{"compound": "LuOs2Si2", "space_group": "I4/mmm", "system": "r2SCAN structure", "method": "PBEsol + Boltzmann transport with a constant mean free path", "remark": "not checked against measurements", "transverse orbital magnetoresistance Δρ/ρ at Bλ = 100 T nm (averaged over three axes) [%]": 0.74, "transverse orbital magnetoresistance Δρ/ρ at Bλ = 1000 T nm (averaged over three axes) [%]": 22, "longitudinal orbital magnetoresistance Δρ/ρ at Bℓ = 100 T nm, averaged over three axes [%]": 0.30, "longitudinal orbital magnetoresistance Δρ/ρ at Bℓ = 1000 T nm, averaged over three axes [%]": 9.3}
{"compound": "rhombohedral La2Rh7", "space_group": "R-3m", "system": "cell and coordinates from the r²SCAN meta-GGA", "method": "LAK + Boltzmann transport with a constant mean free path", "remark": "not checked against measurements", "transverse orbital magnetoresistance Δρ/ρ at Bλ = 100 T nm (averaged over three axes) [%]": 5.9, "transverse orbital magnetoresistance Δρ/ρ at Bλ = 1000 T nm (averaged over three axes) [%]": 87, "longitudinal orbital magnetoresistance Δρ/ρ at Bℓ = 100 T nm, averaged over three axes [%]": 3.1, "longitudinal orbital magnetoresistance Δρ/ρ at Bℓ = 1000 T nm, averaged over three axes [%]": 34}
{"compound": "hexagonal Y5Si3H", "space_group": "P6_3/mcm", "system": "cell and coordinates from the r²SCAN meta-GGA", "method": "LAK + Boltzmann transport with a constant mean free path", "remark": "not checked against measurements; a lower, magnetic state may exist", "transverse orbital magnetoresistance Δρ/ρ at Bλ = 100 T nm (averaged over three axes) [%]": 2.3, "transverse orbital magnetoresistance Δρ/ρ at Bλ = 1000 T nm (averaged over three axes) [%]": 66, "longitudinal orbital magnetoresistance Δρ/ρ at Bℓ = 100 T nm, averaged over three axes [%]": 0.62, "longitudinal orbital magnetoresistance Δρ/ρ at Bℓ = 1000 T nm, averaged over three axes [%]": 15}
{"compound": "monoclinic SrCu2Sn2", "space_group": "C2/m", "system": "crystal structure from r²SCAN, cell edges b, c, a in order of increasing length", "method": "HSE06 + Boltzmann transport with a constant mean free path", "remark": "not checked against measurements", "transverse orbital magnetoresistance Δρ/ρ at Bλ = 100 T nm (averaged over three axes) [%]": 1.2, "transverse orbital magnetoresistance Δρ/ρ at Bλ = 1000 T nm (averaged over three axes) [%]": 35, "longitudinal orbital magnetoresistance Δρ/ρ at Bℓ = 100 T nm, averaged over three axes [%]": 0.51, "longitudinal orbital magnetoresistance Δρ/ρ at Bℓ = 1000 T nm, averaged over three axes [%]": 14}
{"compound": "hexagonal SrGa2", "space_group": "P6/mmm", "system": "cell and coordinates from the r²SCAN meta-GGA", "method": "PBEsol + Boltzmann transport with a constant mean free path", "remark": "not checked against measurements", "transverse orbital magnetoresistance Δρ/ρ at Bλ = 100 T nm (averaged over three axes) [%]": 0.44, "transverse orbital magnetoresistance Δρ/ρ at Bλ = 1000 T nm (averaged over three axes) [%]": 18, "longitudinal orbital magnetoresistance Δρ/ρ at Bℓ = 100 T nm, averaged over three axes [%]": 0.089, "longitudinal orbital magnetoresistance Δρ/ρ at Bℓ = 1000 T nm, averaged over three axes [%]": 4.0}
{"compound": "Zr2CS MAX phase", "system": "cell and coordinates from the r²SCAN meta-GGA", "method": "HSE06 + Boltzmann transport with a constant mean free path", "remark": "not checked against measurements", "transverse orbital magnetoresistance Δρ/ρ at Bλ = 100 T nm (averaged over three axes) [%]": 3.1, "transverse orbital magnetoresistance Δρ/ρ at Bλ = 1000 T nm (averaged over three axes) [%]": 100, "longitudinal orbital magnetoresistance Δρ/ρ at Bℓ = 100 T nm, averaged over three axes [%]": 1.3, "longitudinal orbital magnetoresistance Δρ/ρ at Bℓ = 1000 T nm, averaged over three axes [%]": 24}
{"compound": "NaTl-type LiGa", "system": "cell and coordinates from the r²SCAN meta-GGA", "method": "PBEsol + Boltzmann transport with a constant mean free path", "remark": "not checked against measurements", "transverse orbital magnetoresistance Δρ/ρ at Bλ = 100 T nm (averaged over three axes) [%]": 4.9, "transverse orbital magnetoresistance Δρ/ρ at Bλ = 1000 T nm (averaged over three axes) [%]": 160, "longitudinal orbital magnetoresistance Δρ/ρ at Bℓ = 100 T nm, averaged over three axes [%]": 3.3, "longitudinal orbital magnetoresistance Δρ/ρ at Bℓ = 1000 T nm, averaged over three axes [%]": 77}
{"compound": "Heusler LiNi2Sn", "system": "cell and coordinates from the r²SCAN meta-GGA", "method": "r2SCAN + spin-orbit coupling + Boltzmann transport with a constant mean free path", "remark": "not checked against measurements; the lattice has imaginary phonons at 295 K in one or more functionals", "transverse orbital magnetoresistance Δρ/ρ at Bλ = 100 T nm (averaged over three axes) [%]": 0.80, "transverse orbital magnetoresistance Δρ/ρ at Bλ = 1000 T nm (averaged over three axes) [%]": 21, "longitudinal orbital magnetoresistance Δρ/ρ at Bℓ = 100 T nm, averaged over three axes [%]": 0.12, "longitudinal orbital magnetoresistance Δρ/ρ at Bℓ = 1000 T nm, averaged over three axes [%]": 3.8}
{"compound": "antiperovskite Sc3InN", "space_group": "Pm-3m", "system": "r2SCAN structure", "method": "r2SCAN + spin-orbit coupling + Boltzmann transport with a constant mean free path", "remark": "not checked against measurements", "transverse orbital magnetoresistance Δρ/ρ at Bλ = 100 T nm (averaged over three axes) [%]": 0.18, "transverse orbital magnetoresistance Δρ/ρ at Bλ = 1000 T nm (averaged over three axes) [%]": 9.4, "longitudinal orbital magnetoresistance Δρ/ρ at Bℓ = 100 T nm, averaged over three axes [%]": 0.022, "longitudinal orbital magnetoresistance Δρ/ρ at Bℓ = 1000 T nm, averaged over three axes [%]": 0.79}
{"compound": "rhombohedral TaBe3", "space_group": "R-3m", "system": "cell and coordinates from the r²SCAN meta-GGA", "method": "HSE06 + Boltzmann transport with a constant mean free path", "remark": "not checked against measurements", "transverse orbital magnetoresistance Δρ/ρ at Bλ = 100 T nm (averaged over three axes) [%]": 1.7, "transverse orbital magnetoresistance Δρ/ρ at Bλ = 1000 T nm (averaged over three axes) [%]": 54, "longitudinal orbital magnetoresistance Δρ/ρ at Bℓ = 100 T nm, averaged over three axes [%]": 0.89, "longitudinal orbital magnetoresistance Δρ/ρ at Bℓ = 1000 T nm, averaged over three axes [%]": 24}
{"compound": "YRh3B2", "space_group": "P6/mmm", "system": "r2SCAN structure", "method": "LAK + Boltzmann transport with a constant mean free path", "remark": "not checked against measurements", "transverse orbital magnetoresistance Δρ/ρ at Bλ = 100 T nm (averaged over three axes) [%]": 1.3, "transverse orbital magnetoresistance Δρ/ρ at Bλ = 1000 T nm (averaged over three axes) [%]": 45, "longitudinal orbital magnetoresistance Δρ/ρ at Bℓ = 100 T nm, averaged over three axes [%]": 0.59, "longitudinal orbital magnetoresistance Δρ/ρ at Bℓ = 1000 T nm, averaged over three axes [%]": 15}
{"compound": "tetragonal LaIr2As2", "space_group": "P4/nmm", "system": "cell and coordinates from the r²SCAN meta-GGA", "method": "r2SCAN + spin-orbit coupling + Boltzmann transport with a constant mean free path", "remark": "not checked against measurements", "transverse orbital magnetoresistance Δρ/ρ at Bλ = 100 T nm (averaged over three axes) [%]": 1.6, "transverse orbital magnetoresistance Δρ/ρ at Bλ = 1000 T nm (averaged over three axes) [%]": 39, "longitudinal orbital magnetoresistance Δρ/ρ at Bℓ = 100 T nm, averaged over three axes [%]": 0.34, "longitudinal orbital magnetoresistance Δρ/ρ at Bℓ = 1000 T nm, averaged over three axes [%]": 7.6}
{"compound": "hexagonal Ni2Ga", "space_group": "P6_3/mmc", "system": "cell and coordinates from the r²SCAN meta-GGA", "method": "PBEsol + Boltzmann transport with a constant mean free path", "remark": "not checked against measurements; the lattice has imaginary phonons at 295 K in one or more functionals", "transverse orbital magnetoresistance Δρ/ρ at Bλ = 100 T nm (averaged over three axes) [%]": 0.46, "transverse orbital magnetoresistance Δρ/ρ at Bλ = 1000 T nm (averaged over three axes) [%]": 17, "longitudinal orbital magnetoresistance Δρ/ρ at Bℓ = 100 T nm, averaged over three axes [%]": 0.17, "longitudinal orbital magnetoresistance Δρ/ρ at Bℓ = 1000 T nm, averaged over three axes [%]": 4.8}
{"compound": "beta-Mn-type Mo3Al2C", "system": "cell and coordinates from the r²SCAN meta-GGA", "method": "r2SCAN + spin-orbit coupling + Boltzmann transport with a constant mean free path", "remark": "not checked against measurements", "transverse orbital magnetoresistance Δρ/ρ at Bλ = 100 T nm (averaged over three axes) [%]": 4.9, "transverse orbital magnetoresistance Δρ/ρ at Bλ = 1000 T nm (averaged over three axes) [%]": 110, "longitudinal orbital magnetoresistance Δρ/ρ at Bℓ = 100 T nm, averaged over three axes [%]": 2.1, "longitudinal orbital magnetoresistance Δρ/ρ at Bℓ = 1000 T nm, averaged over three axes [%]": 27}
{"compound": "PtIn2", "space_group": "Fm-3m", "system": "r2SCAN structure", "method": "r2SCAN + spin-orbit coupling + Boltzmann transport with a constant mean free path", "remark": "not checked against measurements", "transverse orbital magnetoresistance Δρ/ρ at Bλ = 100 T nm (averaged over three axes) [%]": 0.30, "transverse orbital magnetoresistance Δρ/ρ at Bλ = 1000 T nm (averaged over three axes) [%]": 15, "longitudinal orbital magnetoresistance Δρ/ρ at Bℓ = 100 T nm, averaged over three axes [%]": 0.18, "longitudinal orbital magnetoresistance Δρ/ρ at Bℓ = 1000 T nm, averaged over three axes [%]": 10}
{"compound": "MoIr3", "space_group": "P63/mmc", "system": "r2SCAN structure", "method": "LAK + Boltzmann transport with a constant mean free path", "remark": "not checked against measurements", "transverse orbital magnetoresistance Δρ/ρ at Bλ = 100 T nm (averaged over three axes) [%]": 0.84, "transverse orbital magnetoresistance Δρ/ρ at Bλ = 1000 T nm (averaged over three axes) [%]": 29, "longitudinal orbital magnetoresistance Δρ/ρ at Bℓ = 100 T nm, averaged over three axes [%]": 0.20, "longitudinal orbital magnetoresistance Δρ/ρ at Bℓ = 1000 T nm, averaged over three axes [%]": 4.6}
{"compound": "hexagonal YZnGa", "space_group": "P6_3/mmc", "system": "cell and coordinates from the r²SCAN meta-GGA", "method": "LAK + Boltzmann transport with a constant mean free path", "remark": "not checked against measurements", "transverse orbital magnetoresistance Δρ/ρ at Bλ = 100 T nm (averaged over three axes) [%]": 1.9, "transverse orbital magnetoresistance Δρ/ρ at Bλ = 1000 T nm (averaged over three axes) [%]": 51, "longitudinal orbital magnetoresistance Δρ/ρ at Bℓ = 100 T nm, averaged over three axes [%]": 0.63, "longitudinal orbital magnetoresistance Δρ/ρ at Bℓ = 1000 T nm, averaged over three axes [%]": 11}
{"compound": "hexagonal Hf5CuPb3", "space_group": "P6_3/mcm", "system": "cell and coordinates from the r²SCAN meta-GGA", "method": "r2SCAN + Boltzmann transport with a constant mean free path", "remark": "not checked against measurements", "transverse orbital magnetoresistance Δρ/ρ at Bλ = 100 T nm (averaged over three axes) [%]": 3.9, "transverse orbital magnetoresistance Δρ/ρ at Bλ = 1000 T nm (averaged over three axes) [%]": 65, "longitudinal orbital magnetoresistance Δρ/ρ at Bℓ = 100 T nm, averaged over three axes [%]": 2.1, "longitudinal orbital magnetoresistance Δρ/ρ at Bℓ = 1000 T nm, averaged over three axes [%]": 27}
{"compound": "rhombohedral Li8Pb3", "space_group": "R-3m", "system": "cell and coordinates from the r²SCAN meta-GGA", "method": "r2SCAN + Boltzmann transport with a constant mean free path", "remark": "not checked against measurements", "transverse orbital magnetoresistance Δρ/ρ at Bλ = 100 T nm (averaged over three axes) [%]": 1.7, "transverse orbital magnetoresistance Δρ/ρ at Bλ = 1000 T nm (averaged over three axes) [%]": 51, "longitudinal orbital magnetoresistance Δρ/ρ at Bℓ = 100 T nm, averaged over three axes [%]": 0.68, "longitudinal orbital magnetoresistance Δρ/ρ at Bℓ = 1000 T nm, averaged over three axes [%]": 25}
{"compound": "Zr4Al3", "space_group": "P6/mmm", "system": "r2SCAN structure", "method": "HSE06 + Boltzmann transport with a constant mean free path", "remark": "not checked against measurements", "transverse orbital magnetoresistance Δρ/ρ at Bλ = 100 T nm (averaged over three axes) [%]": 1.9, "transverse orbital magnetoresistance Δρ/ρ at Bλ = 1000 T nm (averaged over three axes) [%]": 56, "longitudinal orbital magnetoresistance Δρ/ρ at Bℓ = 100 T nm, averaged over three axes [%]": 0.52, "longitudinal orbital magnetoresistance Δρ/ρ at Bℓ = 1000 T nm, averaged over three axes [%]": 13}
{"compound": "tetragonal Ca5Au3", "space_group": "I4/mcm", "system": "cell and coordinates from the r²SCAN meta-GGA", "method": "HSE06 + Boltzmann transport with a constant mean free path", "remark": "not checked against measurements", "transverse orbital magnetoresistance Δρ/ρ at Bλ = 100 T nm (averaged over three axes) [%]": 6.9, "transverse orbital magnetoresistance Δρ/ρ at Bλ = 1000 T nm (averaged over three axes) [%]": 110, "longitudinal orbital magnetoresistance Δρ/ρ at Bℓ = 100 T nm, averaged over three axes [%]": 3.5, "longitudinal orbital magnetoresistance Δρ/ρ at Bℓ = 1000 T nm, averaged over three axes [%]": 41}
{"compound": "orthorhombic YRhGe", "space_group": "Pnma", "system": "r2SCAN-optimized geometry with lattice parameters b < a < c", "method": "PBEsol + Boltzmann transport with a constant mean free path", "remark": "not checked against measurements", "transverse orbital magnetoresistance Δρ/ρ at Bλ = 100 T nm (averaged over three axes) [%]": 0.75, "transverse orbital magnetoresistance Δρ/ρ at Bλ = 1000 T nm (averaged over three axes) [%]": 23, "longitudinal orbital magnetoresistance Δρ/ρ at Bℓ = 100 T nm, averaged over three axes [%]": 0.40, "longitudinal orbital magnetoresistance Δρ/ρ at Bℓ = 1000 T nm, averaged over three axes [%]": 12}
{"compound": "orthorhombic TiOsGe", "space_group": "Ima2", "system": "r²SCAN geometry, c < a < b setting", "method": "PBEsol + Boltzmann transport with a constant mean free path", "remark": "not checked against measurements", "transverse orbital magnetoresistance Δρ/ρ at Bλ = 100 T nm (averaged over three axes) [%]": 1.8, "transverse orbital magnetoresistance Δρ/ρ at Bλ = 1000 T nm (averaged over three axes) [%]": 56, "longitudinal orbital magnetoresistance Δρ/ρ at Bℓ = 100 T nm, averaged over three axes [%]": 0.48, "longitudinal orbital magnetoresistance Δρ/ρ at Bℓ = 1000 T nm, averaged over three axes [%]": 11}
{"compound": "CsCl-type MgPd", "system": "cell and coordinates from the r²SCAN meta-GGA", "method": "r2SCAN + Boltzmann transport with a constant mean free path", "remark": "not checked against measurements; the lattice has imaginary phonons at 295 K in one or more functionals", "transverse orbital magnetoresistance Δρ/ρ at Bλ = 100 T nm (averaged over three axes) [%]": 1.8, "transverse orbital magnetoresistance Δρ/ρ at Bλ = 1000 T nm (averaged over three axes) [%]": 30, "longitudinal orbital magnetoresistance Δρ/ρ at Bℓ = 100 T nm, averaged over three axes [%]": 0.15, "longitudinal orbital magnetoresistance Δρ/ρ at Bℓ = 1000 T nm, averaged over three axes [%]": 1.7}